Simulation summary

PET-OMat-S (machine-learned potential) run on Hf6NiPt (Pm-3) finished: bulk modulus = 123 GPa
MACE-MPA-0 (machine-learned potential) run on MnFe8Pt3Pd4 (P4mm), on the lattice of MnFe8Co3Pd4 finished: bulk modulus = 228 GPa
PET-OMAD-S (machine-learned potential) run on YLuSn (P4/nmm) finished: bulk modulus = 60 GPa
DFT (r2SCAN) run on Li2Nb2Se3S (P3m1) finished: bulk modulus = 75 GPa
DFT-PBEsol run on InAlPAs (P3m1) finished: bulk modulus = 69 GPa
SevenNet-0 (machine-learned potential) run on Y2AuPd3 (P4mm) finished: bulk modulus = 100 GPa
PET-MAD-S 1.6 (machine-learned potential) run on Hf5Ga2N3 (R-3m) finished: bulk modulus = 168 GPa
SevenNet-l3i5 (machine-learned potential) run on ZrRuFeSn (P-43m) finished: bulk modulus = 178 GPa
PET-OMat-S (machine-learned potential) run on Zr4NiPdGe2Si2 (Cm) finished: bulk modulus = 144 GPa
DFT-PBEsol run on YSb2O4Cl (P4/mmm) finished: bulk modulus = 87 GPa
PET-OMat-S (machine-learned potential) run on VNi8 (I4/mmm) finished: bulk modulus = 204 GPa
MACE-MPA-0 (machine-learned potential) run on Na2GaI3 (C2/m), C2/m order finished: bulk modulus = 16 GPa
MACE-MPA-0 (machine-learned potential) run on NbAu (P4/mmm) finished: bulk modulus = 202 GPa
hybrid DFT (HSE06) run on MgTaRu2 (P4/mmm) finished: bulk modulus = 185 GPa
DFT-PBEsol run on Cd2Hg2ZnSe5 (I-4m2) finished: bulk modulus = 54 GPa
PET-OMat-S (machine-learned potential) run on MnAu9Co2 (P4/mmm) finished: bulk modulus = 127 GPa
DFT-PBEsol run on rock-salt strontium oxide (Fm-3m) finished: bulk modulus = 94 GPa; vs expt.: bulk modulus = 89.28 GPa (298 K, isothermal)
DFT-PBEsol run on GdAgOSe (P4/nmm) finished: bulk modulus = 83 GPa
DFT (r2SCAN) run on Lu4AuCu2Ga (R-3m), on the lattice of Sc4AuCu2Ga finished: bulk modulus = 141 GPa
vdW-DF2 run on CdGaPSe (R3m) finished: bulk modulus = 45 GPa
DFT (r2SCAN) run on Hf3C2N (P-3m1) finished: bulk modulus = 256 GPa
DFT (r2SCAN) run on CdScPS (R3m), on the lattice of CdInPS finished: bulk modulus = 64 GPa
DFT-PBEsol run on Li2Lu2Pd2SiGe (R3m) finished: bulk modulus = 107 GPa
PET-OMat-S (machine-learned potential) run on Co2Ni7 (P-31m) finished: bulk modulus = 192 GPa
DFT-PBEsol run on AsInO3 (Pnma) finished: bulk modulus = 119 GPa
MACE-MPA-0 (machine-learned potential) run on Pd8Mn (I4/mmm) finished: bulk modulus = 141 GPa
hybrid DFT (HSE06) run on Cs2PdF6 (Fm-3m) finished: bulk modulus = 15 GPa
hybrid DFT (HSE06) run on Ti4B2SnPb (P2/m) finished: bulk modulus = 119 GPa
MACE-MPA-0 (machine-learned potential) run on MgSnP2O8 (C2/m) finished: bulk modulus = 73 GPa
PET-OMat-S (machine-learned potential) run on Ta2P (Pnma) finished: bulk modulus = 204 GPa
MACE-MPA-0 (machine-learned potential) run on MgPb3Se2Te2 (Cmmm) finished: bulk modulus = 43 GPa
DFT-PBEsol run on Sn3GeO8 (C222) finished: bulk modulus = 158 GPa